First-principles data

TiBa2Si2O8 (P4bm)
functional: HSE06
remark: or more
HSE06 electron effective mass along the heaviest direction: 50 m₀

AgOTf (AgCSO3F3) (R-3), carriers: electrons
functional: HSE06
remark: or more
HSE06 electron effective mass along the heaviest direction: 50 m₀

Ruddlesden–Popper Ti2Sr3O7, carriers: electrons
functional: HSE06
remark: or more
HSE06 electron effective mass along the heaviest direction: 50 m₀